First-principles data

1. low-density amorphous structure of InGaZnO4 at 5.53 grams per cubic centimetre, Ga atom (neighbours O at 1.85, 1.89, 1.92 and 2.04 Å; H at 1.68 Å; nearest metal In at 2.98 Å; 1.68 Å from the defect) at an O vacancy holding one H (charge +1; as H on metal; the missing O was bonded to 3 In and 1 Ga; nearest metals Ga at 1.9 Å, In at 2.3 Å, In at 2.4 Å, In at 2.5 Å and In at 3.0 Å): HSE06 on r2SCAN geometries (remark: such values missed their lab check; a learned potential made the glass; the sign means little, as η is near 1) quadrupole coupling C_Q of ⁷¹Ga -11.7 MHz, field-gradient asymmetry η 0.98
2. glassy Ga2O3, Ga atom (bonded to 5 O; 3.97 Å from the defect) at an O vacancy (charge +2; the missing O was bonded to 3 Ga; nearest metals Ga at 2.1 Å, Ga at 2.1 Å, Ga at 2.3 Å, Ga at 2.7 Å and Ga at 3.1 Å): LAK on r2SCAN geometries (remark: such values missed their lab check; a learned potential made the glass) quadrupole coupling C_Q of ⁷¹Ga 27.7 MHz